TaAgPtPd (I-4m2), on the lattice of TaRhPtPd by r²SCAN -> ρ<sub>0λ</sub> within the basal plane 8.616 10⁻¹⁶ Ω m², ρ × λ parallel to the c axis 18.53 10⁻¹⁶ Ω m²
Ir<sub>3</sub>Ga (P4/mmm, No. 123) by PBEsol -> ρ<sub>0λ</sub> within the basal plane 6.366 10⁻¹⁶ Ω m², ρ × λ parallel to the c axis 8.722 10⁻¹⁶ Ω m², Poisson's ratio (Voigt–Reuss–Hill average) 0.332, speed of sound (longitudinal, polycrystalline) 4.841 km/s, transverse elastic wave velocity in the polycrystal 2.431 km/s, Debye temperature from elastic constants 336.7 K
Sc2Ir3Zn (P-3m1) by PBEsol -> ρ<sub>0λ</sub> within the basal plane 12.23 10⁻¹⁶ Ω m², ρ × λ parallel to the c axis 11.87 10⁻¹⁶ Ω m², Poisson's ratio (Voigt–Reuss–Hill average) 0.322, speed of sound (longitudinal, polycrystalline) 4.733 km/s, transverse elastic wave velocity in the polycrystal 2.424 km/s, Debye temperature from elastic constants 326.4 K
SrTi2Pt2 (I4/mmm) by PBEsol -> ρ<sub>0λ</sub> within the basal plane 14.39 10⁻¹⁶ Ω m², ρ × λ parallel to the c axis 26.46 10⁻¹⁶ Ω m², Poisson's ratio (Voigt–Reuss–Hill average) 0.326, speed of sound (longitudinal, polycrystalline) 4.317 km/s, transverse elastic wave velocity in the polycrystal 2.194 km/s, Debye temperature from elastic constants 267.8 K
BaMgGaSn2 (I-4m2) by PBEsol -> ρ<sub>0λ</sub> within the basal plane 28.63 10⁻¹⁶ Ω m², ρ × λ parallel to the c axis 12.32 10⁻¹⁶ Ω m², Poisson's ratio (Voigt–Reuss–Hill average) 0.384, speed of sound (longitudinal, polycrystalline) 3.135 km/s, transverse elastic wave velocity in the polycrystal 1.361 km/s, Debye temperature from elastic constants 151.2 K
Ba<sub>2</sub>IrAgC (P4/mmm, No. 123) by PBEsol -> ρ<sub>0λ</sub> within the basal plane 37.46 10⁻¹⁶ Ω m², ρ × λ parallel to the c axis 9.000 10⁻¹⁶ Ω m², Poisson's ratio (Voigt–Reuss–Hill average) 0.311
MoRhCu2 (P4/mmm), on the lattice of TiRhCu2 by r²SCAN -> ρ<sub>0λ</sub> within the basal plane 5.439 10⁻¹⁶ Ω m², ρ × λ parallel to the c axis 9.990 10⁻¹⁶ Ω m²
LaRhGe (P-6m2, No. 187) by r²SCAN -> ρ<sub>0λ</sub> within the basal plane 11.58 10⁻¹⁶ Ω m², ρ × λ parallel to the c axis 13.26 10⁻¹⁶ Ω m²
ScZr<sub>3</sub> (P-6m2, No. 187) by r²SCAN -> ρ<sub>0λ</sub> within the basal plane 17.35 10⁻¹⁶ Ω m², ρ × λ parallel to the c axis 31.95 10⁻¹⁶ Ω m²
YZnP (P-6m2, No. 187) by optPBE-vdW -> ρ<sub>0λ</sub> within the basal plane 76.18 10⁻¹⁶ Ω m², ρ × λ parallel to the c axis 50.22 10⁻¹⁶ Ω m²
TaRh<sub>2</sub>Zn (I4/mmm, No. 139) by r²SCAN -> ρ<sub>0λ</sub> within the basal plane 53.11 10⁻¹⁶ Ω m², ρ × λ parallel to the c axis 5.695 10⁻¹⁶ Ω m²
Sc<sub>2</sub>In<sub>2</sub>O (R-3m, No. 166) by PBEsol -> ρ<sub>0λ</sub> within the basal plane 10.88 10⁻¹⁶ Ω m², ρ × λ parallel to the c axis 30.68 10⁻¹⁶ Ω m², Poisson's ratio (Voigt–Reuss–Hill average) 0.293, speed of sound (longitudinal, polycrystalline) 4.919 km/s, transverse elastic wave velocity in the polycrystal 2.661 km/s, Debye temperature from elastic constants 335.9 K
Sr2MgZnN (P4/mmm) by PBEsol -> ρ<sub>0λ</sub> within the basal plane 17.90 10⁻¹⁶ Ω m², ρ × λ parallel to the c axis 19.55 10⁻¹⁶ Ω m², Poisson's ratio (Voigt–Reuss–Hill average) 0.248, speed of sound (longitudinal, polycrystalline) 4.574 km/s, transverse elastic wave velocity in the polycrystal 2.647 km/s, Debye temperature from elastic constants 306.1 K
TaInS2 (P-6m2) by PBEsol -> ρ<sub>0λ</sub> within the basal plane 19.82 10⁻¹⁶ Ω m², ρ × λ parallel to the c axis 34.54 10⁻¹⁶ Ω m²
MoZn3 (P4/mmm) by r²SCAN -> ρ<sub>0λ</sub> within the basal plane 8.438 10⁻¹⁶ Ω m², ρ × λ parallel to the c axis 11.41 10⁻¹⁶ Ω m²
B11 TiAu (P4/nmm, No. 129) by r²SCAN -> ρ<sub>0λ</sub> within the basal plane 11.32 10⁻¹⁶ Ω m², ρ × λ parallel to the c axis 27.28 10⁻¹⁶ Ω m²
ScTaP<sub>2</sub> (P4/mmm, No. 123) by r²SCAN -> ρ<sub>0λ</sub> within the basal plane 9.470 10⁻¹⁶ Ω m², ρ × λ parallel to the c axis 8.525 10⁻¹⁶ Ω m²
Ir<sub>2</sub>PdGe<sub>3</sub> (P4/mmm, No. 123) by PBEsol -> ρ<sub>0λ</sub> within the basal plane 10.01 10⁻¹⁶ Ω m², ρ × λ parallel to the c axis 7.637 10⁻¹⁶ Ω m², Poisson's ratio (Voigt–Reuss–Hill average) 0.435, speed of sound (longitudinal, polycrystalline) 4.075 km/s, transverse elastic wave velocity in the polycrystal 1.385 km/s, Debye temperature from elastic constants 191.7 K
YPdRhGe<sub>2</sub> (I-4m2, No. 119) by PBEsol -> ρ<sub>0λ</sub> within the basal plane 21.42 10⁻¹⁶ Ω m², ρ × λ parallel to the c axis 11.12 10⁻¹⁶ Ω m², Poisson's ratio (Voigt–Reuss–Hill average) 0.341, speed of sound (longitudinal, polycrystalline) 4.856 km/s, transverse elastic wave velocity in the polycrystal 2.386 km/s, Debye temperature from elastic constants 308.2 K
Nb<sub>4</sub>VRu (P4/mmm, No. 123) by PBEsol -> ρ<sub>0λ</sub> within the basal plane 6.284 10⁻¹⁶ Ω m², ρ × λ parallel to the c axis 12.17 10⁻¹⁶ Ω m², Poisson's ratio (Voigt–Reuss–Hill average) 0.383, speed of sound (longitudinal, polycrystalline) 5.572 km/s, transverse elastic wave velocity in the polycrystal 2.424 km/s, Debye temperature from elastic constants 323.0 K
HfZrZnAg (P4mm, No. 99) by r²SCAN -> ρ<sub>0λ</sub> within the basal plane 16.82 10⁻¹⁶ Ω m², ρ × λ parallel to the c axis 34.14 10⁻¹⁶ Ω m²
CaPd<sub>3</sub>Au<sub>2</sub> (P6/mmm, No. 191) by PBEsol -> ρ<sub>0λ</sub> within the basal plane 16.63 10⁻¹⁶ Ω m², ρ × λ parallel to the c axis 11.28 10⁻¹⁶ Ω m², Poisson's ratio (Voigt–Reuss–Hill average) 0.322, speed of sound (longitudinal, polycrystalline) 4.219 km/s, transverse elastic wave velocity in the polycrystal 2.161 km/s, Debye temperature from elastic constants 272.6 K
Ca<sub>4</sub>GeAs (P4/mmm, No. 123) by PBEsol -> ρ<sub>0λ</sub> within the basal plane 33.09 10⁻¹⁶ Ω m², ρ × λ parallel to the c axis 25.30 10⁻¹⁶ Ω m², Poisson's ratio (Voigt–Reuss–Hill average) 0.247, speed of sound (longitudinal, polycrystalline) 4.984 km/s, transverse elastic wave velocity in the polycrystal 2.890 km/s, Debye temperature from elastic constants 311.9 K
ordered Hf<sub>0.25</sub>Ti<sub>0.75</sub> (P4/mmm, No. 123) by r²SCAN -> ρ<sub>0λ</sub> within the basal plane 6.340 10⁻¹⁶ Ω m², ρ × λ parallel to the c axis 6.375 10⁻¹⁶ Ω m²